Computed values

DFT-PBEsol predicts that CaZn₄S₄Se (space group R3m, rhombohedral) (remark: without LO-TO splitting) has a top optical phonon of 372 cm⁻¹.